Calculated properties

Pb4AgNi (space group P4/mmm) / EAM (force field) / softest optical mode frequency at q = 0 (negative if unstable) 37.73 1/cm
RbIn$_{2}$TlSe$_{4}$ (space group P$\bar{6}$m2, hexagonal), -1% isotropic strain within the (10$\bar{1}$0) plane / GGA-PBEsol / softest optical mode frequency at q = 0 (negative if unstable) 35.23 1/cm
IrSi (space group P4/nmm) / GGA-PBEsol / softest optical mode frequency at q = 0 (negative if unstable) 87.78 1/cm
CuZnGe (space group F-43m) / SevenNet-l3i5 (machine-learned potential) / softest optical mode frequency at q = 0 (negative if unstable) 123.3 1/cm
V4GaSnC2 (space group P-6m2), on the lattice of V4GaGeC2 / GGA-PBEsol / softest optical mode frequency at q = 0 (negative if unstable) 99.37 1/cm
BaAu$_{2}$P$_{4}$ (space group Fddd, orthorhombic) / r2SCAN meta-GGA / softest optical mode frequency at q = 0 (negative if unstable) 21.30 1/cm
TiAs2O6H2 (space group P-3) / SevenNet-0+D3(BJ) (machine-learned potential) / softest optical mode frequency at q = 0 (negative if unstable) 82.42 1/cm
Nb$_{2}$AuC (space group R$\bar{3}$m, rhombohedral) / MACE-MPA-0 (machine-learned potential) / softest optical mode frequency at q = 0 (negative if unstable) 68.79 1/cm
Mo$_{3}$S$_{5}$Se (space group Cm, monoclinic) / r2SCAN+rVV10 / softest optical mode frequency at q = 0 (negative if unstable) 81.69 1/cm
Ba$_{5}$Te$_{3}$SSe (space group Cm, monoclinic) / r2SCAN meta-GGA / softest optical mode frequency at q = 0 (negative if unstable) 45.93 1/cm
NbAs (space group I41md), +2% biaxial strain in the (110) plane, other dimensions held / r2SCAN meta-GGA / softest optical mode frequency at q = 0 (negative if unstable) 140.8 1/cm
Ga$_{2}$Al$_{5}$As$_{7}$ (space group R3m, rhombohedral) / GGA-PBEsol / softest optical mode frequency at q = 0 (negative if unstable) 36.54 1/cm